ZnN6 (space group P21/c)
functional: r²SCAN+D3(BJ)
theoretical VBM–CBM gap: 3.87 eV

KRhSe2 (space group R3m)
functional: SCAN
theoretical VBM–CBM gap: 1.13 eV

CaPtZn2 (space group P4/mmm)
functional: optPBE-vdW
theoretical VBM–CBM gap: 0.00 eV

RuCuP (space group F-43m)
functional: SCAN
theoretical VBM–CBM gap: 0.00 eV

RbCd4P2Sb (space group R-3m), in the RbCd4P2As lattice
functional: HSE06 hybrid DFT
theoretical VBM–CBM gap: 0.48 eV

Ba3SrCaO5 (space group Cm)
functional: vdW-DF3-opt2
theoretical VBM–CBM gap: 2.30 eV

RuCu4Al3 (space group P3m1)
functional: WC
theoretical VBM–CBM gap: 0.00 eV

Si2GeO6 (space group Cm)
functional: HSE06 hybrid DFT
theoretical VBM–CBM gap: 6.42 eV

Ga2AlBP4 (space group Amm2)
functional: HSE06 hybrid DFT
theoretical VBM–CBM gap: 1.61 eV

KAg2AlF6 (space group Fm-3m)
functional: HSE06 hybrid DFT
theoretical VBM–CBM gap: 4.55 eV

Sc2NbZn (space group P4/mmm)
functional: DFT-LDA
theoretical VBM–CBM gap: 0.00 eV

La3YS6 (space group P3m1), -0.5% biaxial strain in the (11-20) plane
functional: r²SCAN50
theoretical VBM–CBM gap: 5.47 eV